HSE06 ΔSCF on r2SCAN+rVV10 geometries predicts that a Ta atom (in C8H20N2OTa; bonded to 2 N and O, and to 2 O of the surface) of the adsorbed product of the step O-Ta(NtBu)(NEt2)2* + H2O → O-Ta(NtBu)(NEt2)(OH)* + HNEt2 (earlier: Ta(NtBu)(NEt2)3 binds at O-H and loses NEt2 as HNEt2) on hydroxylated monoclinic HfO2(-111), with 2.3 terminal OH and 2.3 bridging OH per nm² (coverage 0.76 per nm²) (remark: its lab check passed, but had no case like this; its calibration, in a metal, may not carry over; the product may have lower forms; less sure for a transition metal in a compound) has a BE(Ta 4f7/2) relative to E$_{vac}$ of the surface prior to adsorption (single-line experimental calibration) of 30.23 eV.
r2SCAN ΔSCF on r2SCAN+rVV10 geometries gives a surface Ta atom (bonded to 10 Ta, and to W and Cl of the adsorbate; 0.1 Å below the adsorbate-free surface's top heavy atom) beside the adsorbed product of the step WCl4* → WCl3* + Cl* (earlier: WCl5 dissociates at its bond to Cl) on bare Ta(110) slab (surface concentration Γ = 0.81 nm⁻²) (remark: its lab check passed, but had no case like this; the product may have lower forms) an E$_{B}$(Ta 4f7/2) (E$_{F}$ = 0, calibrated to one experimental line) of 21.74 eV, a tantalum 4f7/2 core-electron binding energy shift (ΔCEBE) from the same level in the substrate of 0.18 eV, an initial-state contribution to the Ta 4f7/2 core-level shift relative to the substrate peak of 0.11 eV and a final-state relaxation term in BE(Ta 4f7/2) − BE(substrate Ta 4f7/2) of 0.07 eV.